At the r²SCAN level, interstitial C in β-Ga2O3 (C2/m) (in the lowest form on its migration path) (remark: not checked against measurements) shows a relaxation volume in charge state 0 of 13.2 Å3. At the HISS level, a vacant Ga site in GaN (gallium nitride) (net spin 0 μB at charge +1 and 1 μB at charge 0, in a metastable form at charge 0) (remark: the spin is unsure; may be a broken-symmetry spin state; such barriers missed their lab check, and real ones can be far lower) shows a classical barrier for hole capture at charge state 0 (configuration-coordinate diagram) of 0.11 eV and a Marcus activation energy for hole capture by the defect in charge state 0 of 0.11 eV. According to ωB97M-V/C-PCM//B3LYP-D4 with no outer waters, the binding of CH<sub>2</sub>N<sub>5</sub>⁻ to [Cu(CH<sub>2</sub>N<sub>5</sub>)(H<sub>2</sub>O)] in water to give [Cu(CH<sub>2</sub>N<sub>5</sub>)<sub>2</sub>]⁻ and H<sub>2</sub>O (ligand, in any protonation state: 5-aminotetrazolate) (remark: the same calculation in ωB97M-V/SMD missed its lab check) has a log₁₀ K<sub>bind</sub> (25 °C) of 8.8. According to B3LYP-D4/C-PCM, the Si-O bond-breaking step for hydridosilsesquioxane (cluster model SiH<sub>2</sub>(OH)-OSiH<sub>3</sub>) reacting with the HF/H<sub>3</sub>O⁺ pair in water (3 further explicit waters, etchant at 1 mol/L, its parts already together, associative path) (remark: this method missed its lab check) has a free energy difference at 25 °C between the two points that fix the ωB97M-V barrier (upper minus lower) of 60.8 kJ mol⁻¹. At the r2SCAN-D4//ωB97X-D3(BJ) level, the product complex of the gas-phase reaction Zr(N(CH3)2)4 + SiH(NH2)3 → ZrH(N(CH3)2)3 + Si(NH2)3(N(CH3)2) (singlet; second reactant: a molecular model of a hydride on nitride; surface modeled: silicon nitride) (remark: not checked against measurements) shows an enthalpy at 298 K with respect to the infinitely separated reactants of -43.5 kJ mol⁻¹. According to ωB97M-V//ωB97X-D3(BJ), gas-phase F atom loss from OsF⁺ to form Os⁺ (remark: not checked against measurements; includes a large, rough spin-orbit shift) has a dissociation energy at 0 K of 3.99 eV. At the r²SCAN level, a defect pair of a C-on-Si antisite and a H interstitial in 4H-silicon carbide (4H polytype, charge +1, Cs symmetry, local vibrational mode: the 4th highest of 6, in a phonon gap) shows a fraction of the mode's kinetic energy on a C atom 1.09 Å from the defect's H atom of 0.32, a kinetic-energy fraction of the mode carried by the higher-contributing of 2 C atoms 1.53 Å from the defect's C of 0.11, an E<sub>kin</sub>(atom)/E<sub>kin</sub>(mode) for one C at 1.54 Å from the defect C of 0.08, a kinetic energy distribution (KED) fraction for the C atom in the defect of 0.07, a mode KE fraction on one nearby Si of 0.07 and a kinetic energy distribution (KED) fraction for the H atom in the defect of 0.04. According to r2SCAN+rVV10, WF<sub>6</sub> on clean Ru(0001) (coverage 0.99 per nm², intact) has a deformation energy of the substrate of 0.15 eV, an energy cost of distorting the adsorbate from its free geometry to its adsorbed geometry of 5.07 eV, an interaction term of the adsorption energy, with adsorbate and surface in their deformed geometries of -6.51 eV and a dispersion component of the adsorption energy from the nonlocal correlation functional of -0.61 eV. According to LC-ωPBE-D3(BJ)/SMD//B3LYP-D4, the aqueous-phase oxidation of Ge(SiH<sub>3</sub>)<sub>2</sub>(OH)-SiH<sub>3</sub> (a model cluster for SiGe) with H<sub>2</sub>O<sub>2</sub> at the Ge-Si bond (3 further explicit waters, etchant at 1 mol/L, multistep oxidation) (remark: this method missed its lab check; the change with temperature is unreliable; ωB97M-V's barriers for Ge and SiGe are far above those from measured etch rates) has a log10 of the per-bond transition state theory rate in s⁻¹ at 80 °C in 1 M etchant of -9.8. At the r²SCAN level, Ir on the Si site in β-silicon nitride (P6<sub>3</sub>/m, #176) (in its lowest form at each charge) (remark: not checked against measurements) shows a relaxation volume in charge state 0 of 6.7 Å3. At the rev-vdW-DF2 on r2SCAN+rVV10 geometries level, one HCl molecule in amorphous SiOCN with 11 at.% H (Si<sub>40</sub>O<sub>40</sub>N<sub>18</sub>C<sub>10</sub>H<sub>14</sub> model) (at one cell's lowest site, centred 2.79 Å from the nearest atom of the undisturbed glass, closest contact H to O 1.88 Å) (remark: not checked against measurements; the glass is a bond-switching model; for the intact gas, which may also react with the glass) shows an incorporation energy relative to the isolated gas species (negative if bound) of -0.55 eV. According to rev-vdW-DF2, the band of the antisymmetric C-H stretch of CH3 bonded to N (the higher in wavenumber of 2 such; one mode per cell) at the reacting site after the step SiMe3(NMe2) → SiMe3* + NMe2* on (-111)-oriented monoclinic HfO<sub>2</sub> with a bare surface (1.3 nm² cell) (remark: such values missed their lab check in r2SCAN+rVV10; the product may have lower forms) has a harmonic frequency of 2987 1/cm.